1. S7 Si2 Y2 (C2/m): MGGAC directionally averaged hole effective mass (harmonic mean) 1.069 mₑ
2. Al1 As5 B2 Ga2 (P1): MS1 directionally averaged hole effective mass (harmonic mean) 0.224 mₑ
3. CsGeBiI6 (P-31m): TASK directionally averaged hole effective mass (harmonic mean) 1.896 mₑ
4. BeZn3Se2Te2 (Pmm2): r²SCAN directionally averaged hole effective mass (harmonic mean) 0.289 mₑ, optical transition energy (median) 5.469 eV